{"compound": "amorphous SiO2 with 4.1 OH per nm²", "system": "band of the twist of CH2 bonded to C and N (mixed with the wag of CH2 bonded to C and N; one mode per cell) at the reacting site after the step O-H* + (O)2Hf(NEtMe)2* → (O)3Hf(NEtMe)* + HNEtMe (earlier: Hf(NEtMe)4 binds at O-H and loses NEtMe as HNEtMe, then the grafted group loses NEtMe as HNEtMe to another O-H), 1.5 nm² cell", "method": "r²SCAN+rVV10", "remark": "one small patch, and a learned potential made the glass; the product may have lower forms", "proportion of the band due to the named motion [%]": 41}
{"compound": "bare (111)-oriented Ir", "system": "band of the rock of CH3 bonded to Si (mixed with the antisymmetric Si-C stretch of CH3 bonded to Si; the 2nd highest in wavenumber of 3 such; 2 modes per cell) at the reacting site after the step SiHMe3 → SiMe3* + H*, 1.0 nm² cell", "method": "r²SCAN+rVV10", "remark": "the product may have lower forms", "proportion of the band due to the named motion [%]": 54}